Simulation summary

Formula	System	Method	Remark	Result
NH2/NH-terminated β-Si3N4(0001) (6.0 NH2/nm², 6.0 NH/nm²)	etch step (*N)2(*NH)Si(CH3) + H2O(g) → (*N)2Si(CH3)(OH)···*NH2 (H2O adding across the Si-N back bond (to *NH)), 1.50 nm² cell	HSE06-D3(BJ)//r²SCAN+rVV10 with a CCSD(T) cluster correction	r2SCAN+rVV10 missed its lab check on barriers	activation barrier (from the adsorbed state) 2.31 eV; transition-state energy (relative to the separated reactants) 1.83 eV; reverse barrier 0.65 eV
a-SiO2 (4.1 OH/nm²)	reaction OH* + FC6H4NH2 → C6H5FN* + H2O, 1.45 nm² cell	r²SCAN+rVV10	this method missed its lab check on barriers; one patch of a glass that a learned potential made; the slab has a lower form	activation barrier (from the adsorbed state) 1.65 eV; transition-state energy (relative to the separated reactants) 0.51 eV